Computed values

formula & case & method & remark & in-plane normal stress of the equally strained bulk along the 4.66 Å lattice vector (positive in tension) [GPa] & tension-positive in-plane stress of the strain-matched bulk at right angles to the 4.66 Å cell edge [GPa] & magnitude of the in-plane shear component of the bulk stress tensor at the same strain (x along the 4.66 Å cell vector) [GPa] & tensile (+) or compressive (−) surface stress along the cell's 4.66 Å axis [N/m] & surface stress component perpendicular to the 4.66 Å axis (positive in tension) [N/m] & shear surface stress abs(f$_{12}$) (axis 1 along the 4.66 Å lattice vector) [N/m] \\
\hline
freestanding (10-10)-oriented α-Al$_2$O$_3$ (corundum structure, R-3c) film 12 cation layers thick & Miller indices referred to a 4.8 × 4.8 × 13.0 Å cell, under -2% biaxial strain, clean surfaces & r2SCAN+rVV10 & not checked against measurements & -11.34 & -11.93 & 0.01 & 5.54 & 6.39 & 0.01 \\